First-principles data

Task: estimate the HSE06 + one-dimensional multiphonon theory result for silicon-site palladium in zinc-blende GeSi (space group F-43m, no. 216) (atomically ordered alloy, net magnetization 1 μB/cell (q = -1), 0 μB/cell (q = -2)) (remark: the spin is unsure; such values missed their lab check badly, and real capture can be far faster).
Answer: direct multiphonon capture cross-section at 300 K (electron capture at charge -1) 1.5e-17 cm², direct multiphonon capture cross-section at 150 K (electron capture at charge -1) 5.1e-18 cm², direct multiphonon capture cross-section at 450 K (electron capture at charge -1) 2.1e-17 cm², direct multiphonon capture coefficient at 300 K (electron capture at charge -1) 3.1e-10 cm³/s and activation energy of the capture cross-section near 300 K (electron capture at charge -1) 0.03 eV